{"formula": "Hf2ZnIn", "case": "(110)-cut slab, ≈8 Å thick, In → Al substitution at the outermost In sites", "xc": "v2-sregTM", "work function [eV]": 3.9}
{"formula": "Mg4MnSTe4(1 0 0) surface", "sg": "I-4", "case": "9.8 Å thick layer", "xc": "hybrid DFT (HSE06)", "calculated band gap [eV]": 1.9}
{"formula": "InSnSe3", "sg": "P-1", "xc": "hybrid DFT (HSE06)", "density of states within about 0.2 eV of the Fermi level [states/eV per atom]": 0.192}
{"formula": "β-WB", "sg": "Cmcm", "case": "V substituting for W, 1 in 14", "xc": "hybrid DFT (HSE06)", "substitution energy [eV]": -1.6}
{"formula": "SrNi2TeO6", "sg": "R3", "case": "Va_Te (q = 0), 40-atom supercell", "xc": "DFT (r2SCAN)", "remark": "doubtful: a label or description may not fit the structure that was computed", "net spin moment of the cell [μB]": 2, "largest spin moment on one atom [μB]": 1.691}
{"formula": "Mn2FeRuNi2Ga2", "sg": "P-4m2", "xc": "DFT (LDA)", "volume [Å³ per atom]": 12}
{"formula": "MgHgZnS3", "sg": "P3m1", "case": "Mg_i (q = 0), 48-site supercell, all Δμ = 0 relative to the elemental phases", "xc": "r²SCAN+D3(BJ)", "formation energy [eV]": 0.1}
{"formula": "FrNa2P", "sg": "Pmmn", "case": "Sb_P, 1 of 8 replaced", "xc": "DFT (r2SCAN)", "lattice constant a [Å]": 5.030, "lattice constant b [Å]": 7.125, "lattice constant c [Å]": 7.535, "mean distance from the doped site to its 6 nearest neighbours [Å]": 3.149, "change in volume per atom [%]": 2.946}
{"formula": "SrRuGe3", "sg": "P6_3/mmc", "xc": "hybrid DFT (HSE06)", "remark": "doubtful: it includes the strain energy of another functional's geometry", "formation energy [eV per atom]": -0.5}
{"formula": "NaLi2TeF", "sg": "P4/mmm", "xc": "M06-HF", "calculated band gap [eV]": 8.7}
{"formula": "FeCuO3(0001) surface", "sg": "R-3", "case": "4.5 Å thick layer", "xc": "r²SCAN+rVV10", "remark": "not the ground state", "largest spin moment on one atom [μB]": 2.023}
{"formula": "ZnVO3(0 1 0) surface", "sg": "Cmcm", "case": "20.3 Å thick layer", "xc": "hybrid DFT (HSE06)", "ionization energy [eV]": 7.1}
{"formula": "Hf4ZrC4N", "sg": "R3m", "case": "Sn substituting for Zr, 1 in 4", "xc": "r²SCAN+SOC", "remark": "doubtful: it includes the strain energy of another functional's geometry", "substitution energy [eV]": 5.9}
{"formula": "Pb5SSe4", "sg": "I4/m", "xc": "hybrid DFT (HSE06)", "calculated band gap [eV]": 0.8}
{"formula": "RhCu2Zn5", "sg": "C2/m", "case": "Rh_Zn (q = 0) (next to 4 Rh and 8 Zn), 32-atom supercell", "xc": "hybrid DFT (HSE06)", "density of states within about 0.4 eV of the Fermi level [states/eV per atom]": 0.213}
{"formula": "Sn6GeSi3", "sg": "R3m", "xc": "vdW-DF2", "remark": "doubtful", "density of states within about 0.4 eV of the Fermi level [states/eV per atom]": 0.129}
{"formula": "SrPb2Te3", "sg": "P-3m1", "case": "(11-20) surface, 9.2 Å film", "xc": "hybrid DFT (HSE06)", "mean distance to the nearest neighbour [Å]": 3.076, "distance between the film's outermost nuclei [Å]": 7.226, "shortest distance between two atoms [Å]": 3.019}
{"formula": "TaNb6C2N5", "sg": "P-6m2", "xc": "TPSS", "remark": "doubtful: it includes the strain energy of another functional's geometry", "formation energy [eV per atom]": -1.0}
{"formula": "LiSr2RuO6", "sg": "I4/m", "case": "(100) surface, 5.4 Å film", "xc": "hybrid DFT (HSE06)", "magnetic moment [μB per atom]": 0.1}
{"formula": "RuPt4Cu2Al", "sg": "P4/mmm", "case": "neutral Al-on-Ru antisite, 32-atom cell, from the pure elements", "xc": "hybrid DFT (HSE06)", "remark": "doubtful: it includes the strain energy of another functional's geometry", "formation energy [eV]": -3.5}
{"formula": "Zr2MoAu", "sg": "P4/mmm", "case": "Va_Mo (q = 0), 32-atom supercell", "xc": "r²SCAN+SOC", "density of states within about 0.4 eV of the Fermi level [states/eV per atom]": 0.762}
{"formula": "Y3Pt2PdIn2Sn(0 1 0) surface", "sg": "Amm2", "case": "6.6 Å thick layer", "xc": "DFT-PBEsol", "calculated band gap [eV]": 0.0}
{"formula": "MgLaPd4In2(11-20) surface", "sg": "R-3m", "case": "6.8 Å thick layer", "xc": "PET-OMAD-S (machine-learned potential)", "surface energy [J/m²]": 1.1}
{"formula": "CaZnIn5", "sg": "P4/mmm", "case": "Na_Ca, 1 of 4 replaced", "xc": "PET-OMAD-S (machine-learned potential)", "substitution energy [eV]": 1.1}
{"formula": "Pb3SnS4", "sg": "P21/m", "case": "neutral Pb vacancy (site 3 of 3), 32-atom cell", "xc": "DFT (r2SCAN)", "mean outward shift of the defect site's first shell of neighbours [Å]": 0.172, "largest shift of a host atom [Å]": 0.467}
{"formula": "HfP2O6F2", "sg": "P-3m1", "case": "2D sheet, layer count 3", "xc": "HSE06+D3", "calculated band gap [eV]": 6.8}
{"formula": "Ir2RhCoAl4", "sg": "R-3m", "case": "Ga_Al (next to 6 Al, 3 Co, 4 Ir and 1 Rh), 1 of 16 replaced", "xc": "DFT-PBEsol", "lattice constant a [Å]": 4.174, "lattice constant c [Å]": 20.48, "mean distance from the doped site to its 14 nearest neighbours [Å]": 2.720, "change in volume per atom [%]": 0.151}
{"formula": "AuAgF6", "sg": "R-3", "case": "Cd_Au, 1 of 4 replaced", "xc": "DFT-PBEsol", "remark": "doubtful", "reflectance at 589 nm [%]": 36.87, "refractive index at 589 nm": 1.126, "extinction coefficient at 589 nm": 1.617, "extinction coefficient at 193 nm": 0.544}
{"formula": "Ru2NiCu5", "sg": "P3m1", "case": "(11-20) surface, 6.4 Å film", "xc": "HISS", "density of states within about 0.2 eV of the Fermi level [states/eV per atom]": 0.379}
{"formula": "HfPd6Zn5(0 1 0) surface", "sg": "Cmmm", "case": "18.1 Å thick layer", "xc": "r²SCAN+SOC", "density of states within about 0.2 eV of the Fermi level [states/eV per atom]": 0.441}
{"formula": "Mg2Y3Sc(1 0 1) surface", "sg": "P4/mmm", "case": "10.4 Å thick layer", "xc": "DFT (LDA)", "work function [eV]": 3.4}
{"formula": "Ti7FeIn4N4", "sg": "C2/m", "case": "near pair", "xc": "DFT (r2SCAN)", "shortest distance between the two Fe atoms [Å]": 2.844}